First-principles data

AbA BcB CaC van der Waals homostructure of 3 MoSe₂ layers, bottom-up stacking notation, uppercase anions by rev-vdW-DF2 (remark: not checked against measurements; sensitive to the choice of valence shells) -> interlayer binding energy E_b per interface 22.58 meV/Å²
bilayer of α-In2Se3-type Al2Se3 (fourfold side up) on α-In2Se3-type Al2Se3 (fourfold side down) sliding from AbBcA BcAaB to AbBcA CaBbC stacking, bottom-up stacking notation, uppercase anions by rev-vdW-DF2 (remark: not checked against measurements; sensitive to the choice of valence shells) -> interlayer binding energy (in AbBcA BcAaB stacking) 17.66 meV/Å², peak interlayer shear stress (out of AbBcA BcAaB stacking) 356 MPa
a 6-layer stack of WSe2 in AbA BcB AbA BcB CaC BcB stacking, sites lettered from the bottom, anions in capitals by r2SCAN+rVV10 (remark: not checked against measurements) -> interlayer binding energy E_b per interface 21.93 meV/Å²
an antiparallel bilayer of CdCl2 on GaSe sliding from AbbA BaC to AbbA CbA stacking, sites lettered from the bottom, anions in capitals, strained to a common lattice by optB86b-vdW (remark: not checked against measurements; sensitive to the choice of valence shells) -> interlayer binding energy (in AbbA CbA stacking) 16.89 meV/Å², ΔE_slide from AbbA CbA stacking 14.02 meV per unit cell, sliding barrier per area (out of AbbA CbA stacking) 1.129 meV/Å², sliding barrier out of AbbA BaC stacking 12.70 meV per unit cell, peak interlayer shear stress (out of AbbA CbA stacking) 259 MPa